α-cristobalite SiO₂ (101) with silanol number α_OH = 4.9 nm⁻² (single silanols), Ni atom (in H3N2Ni; bonded to 2 N, and to 2 O of the surface) of the adsorbed product of the step O-Ni(acac)* + N2H4 → O-Ni(NHNH2)* + Hacac (earlier: Ni(acac)2 binds at O-H and loses acac as Hacac), areal coverage of 0.61 per square nanometer; r2SCAN on r2SCAN+rVV10 geometries (remark: the product may have lower forms); Bader charge of Ni (ground state): 0.86 e
an extra Ni atom in amorphous Zr2Al2O7, charge +2, mean over cells; DFT (r2SCAN) (remark: a learned potential made the glass); Bader charge of Ni (at the start of migration): 1.26 e; net spin moment (at the start of migration): 2 μB; distance from Ni to its nearest atom (at the start of migration): 1.98 Å; strain energy of the glass (at the start of migration): 2.46 eV
clean NiSi(010) (Pnma setting, b the shortest axis), surface Ni atom (bonded to 4 Si, and to S of the adsorbate; 0.2 Å above the adsorbate-free surface's top heavy atom) beside intact adsorbed SO2, areal coverage of 0.89 per square nanometer; r2SCAN on r2SCAN+rVV10 geometries (remark: the thin slab distorts; the surface is metastable, as it has a lower form); Bader charge of Ni (ground state): -0.34 e; Bader charge of Ni (with the core hole, counting its charge): 0.01 e